Computed values

a-Al₂O₃/a-InGaZnO₄ interface with a nearby oxygen vacancy, 0.7 Å from interface 2 in a-InGaZnO₄, coordinated by 1 Al, 1 Ga and 1 In by DFT-HSE06 (remark: one site in one model; one charge is only metastable; not converged with the cell's size; a lower structure may be missing; this method missed its lab check; includes rebonding) => vertical charge transition level above the VBM of amorphous InGaZnO₄ (charge +1 → +2) 0.58 eV, energy gained by relaxing the defect in charge state +2 from the geometry of charge state +1 3.60 eV, offset ΔQ of the potential energy minima in the configuration coordinate diagram, +2/+1 17.4 amu^½ Å
one absorbed water molecule (undissociated or split into a hydroxyl pair) in an amorphous oxide with cation ratio In:Ga:Zn = 1:1:4, charge 0, as two hydroxyls, with O bonded to Zn at 2.06 Å, Zn at 2.07 Å, Zn at 2.14 Å, and O bonded to Ga at 2.02 Å, Zn at 2.03 Å, Zn at 2.24 Å by DFT-r2SCAN (remark: a learned potential made the glass) => harmonic frequency of the defect's highest localized mode with the host clamped 3519 cm^-1, mean q_Bader of that O -1.29 e
an isolated pair of neutral Al and I atoms, lowest electronic state found, classical scattering by the repulsive part of the potential, by centre-of-mass energy by scalar-relativistic MP2 (remark: not checked against measurements; less sure, as one determinant describes the pair poorly) => momentum-transfer cross section at 1000 eV 1.23 Å², momentum-transfer cross section at 3000 eV 0.578 Å²
AlF → Al + F (gas phase) by ωB97M-V//ωB97X-D3(BJ) (remark: not checked against measurements) => bond cleavage energy at 0 K 7.01 eV
beta-gallium sesquioxide, Ga vacancy defect, Ga site, CN = 4 (O), d_avg = 1.84 Å, M = 1 μB (q = -2), 0 μB (q = -3), metastable at q = -3 by DFT-HSE06 (remark: one charge is never the lowest (negative U); an unsure charge correction; such energies were too low in their lab check) => vertical emission energy for radiative electron capture at charge state -2 0.57 eV, vertical photoionization energy for electron emission from charge state -3 3.11 eV
amorphous TiO2 with 4.1 OH per nm², reaction [C5H5N]H* + Ru(EtCp)2 → [C5H5N]Ru(EtCp)* + EtCpH (Ru(EtCp)2 = bis(ethylcyclopentadienyl)ruthenium) at a full inhibitor layer of pyridine (bound by pyridine + H* → C5H6N*; 1.4 per nm²), less one molecule per cell,, 1.46 nm² cell, gas at 10 Pa by transition-state theory on r2SCAN+rVV10 (remark: not checked against measurements; one patch of a glass that a learned potential made; with estimated vibrations) => log10 of the net rate per site in s⁻¹ at 150 °C, ignoring competing reactions -14.3, log10 of the net rate per site in s⁻¹ at 250 °C, ignoring competing reactions -11.9, log10 of the net rate per site in s⁻¹ at 350 °C, ignoring competing reactions -10.2
diamond cubic Si (Fd-3m), Zn migration by the interstitial mechanism, path: the lowest for long-range travel, charge +2 by DFT-PBEsol (remark: the same calculation in r2SCAN missed its lab check) => migration volume ΔVm = ∂Em/∂P 3.5 Å^3, strain derivative of the migration barrier for biaxial strain in the (001) plane (tensile positive) -25 meV/%, lower limit over orientations of the slope of hopping barrier versus tensile strain, uniaxial loading along [110] -19 meV/%, largest (most positive) strain coefficient of the migration energy among orientations, under uniaxial tension along [110] -5 meV/%
the gas-phase reaction Mo(cyclo[CH2CHCHCHCHCHCH])(CO)2 + cyclo[NHSiH2NHSiH2] → MoH(cyclo[CH2CHCHCHCHCHCH])(cyclo[NSiH2NHSiH2])(CO)2, second reactant: a molecular model of a silazane ring of two Si; surface modeled: silicon nitride by transition-state theory with Eckart tunneling on PBE0-D3(BJ)//ωB97X-D3(BJ) (remark: not checked against measurements; a structure keeps a stray imaginary mode) => decadic logarithm of the reaction rate constant in cm³ per molecule per second at 100 °C in the high-pressure limit -14.9, decadic logarithm of the reaction rate constant in cm³ per molecule per second at 200 °C in the high-pressure limit -15.0, decadic logarithm of the reaction rate constant in cm³ per molecule per second at 300 °C in the high-pressure limit -15.0, decadic logarithm of the reaction rate constant in cm³ per molecule per second at 400 °C in the high-pressure limit -15.0
InGaZnO₄ with an amorphous structure, O atom (bonded to 1 In, 1 Ga and 1 Zn; to 3 In, 1 Ga and 1 Zn without the defect; 2.39 Å from the defect) at an O vacancy (charge +2; the missing O was bonded to 2 In and 1 Zn; nearest metals Zn at 2.1 Å, In at 2.2 Å, In at 2.4 Å, Ga at 3.1 Å and Ga at 3.4 Å) by DFT-r2SCAN (remark: such values missed their lab check; a learned potential made the glass) => electric quadrupole coupling constant C_Q of the O-17 nucleus 3.12 MHz, electric field gradient asymmetry parameter 0.69
Cu₂O(100) with a bridging OH density of 5.6 nm⁻², as a model of the native oxide on Cu, reaction Ru(EtCp)2 → C14H17Ru* + H* (by C-H scission, and then H2O leaves to the gas; Ru(EtCp)2 = bis(ethylcyclopentadienyl)ruthenium) at a full inhibitor layer of acetylacetone (enol) (bound by Hacac + OH* → C5H7O2* + H2O; 2.8 per nm²), simulation cell cross-section 1.43 nm² by rev-vdW-DF2//r2SCAN+rVV10 (remark: not checked against measurements) => ETS relative to the separated reactants 2.42 eV, reaction barrier from the adsorbed state 2.98 eV, ΔE‡ shift of the TS level by the inhibitor (inhibited − uninhibited, best site on each) 1.72 eV, reaction energy with the products still adsorbed, referenced to the separated reactants 1.71 eV, reaction energy between isolated reactants and isolated products 3.18 eV
added lithium atom in sp²-hybridized amorphous BN, q = +1, average of the lowest-energy sites of the cells by DFT-r2SCAN (remark: the glass is a bond-switching model) => q_Bader(Li) 0.91 e, total magnetisation 0 μ_B
Se-substitutional Ti in freestanding ML 2H-WSe₂ by DFT-HSE06 (remark: not checked against measurements) => formation energy when neutral (from hcp Ti and solid Se) 2.72 eV